DFT results

Sc3InAlN5 [R3m, no. 160] (+3% biaxial strain in the (0001) plane) was studied in PET-OMat-S+D3(BJ) (machine-learned potential), where its ΔE vs. the undeformed cell equals 26.93 meV/atom and its mean in-plane stress σ_∥ (positive = tensile) equals 12.61 GPa.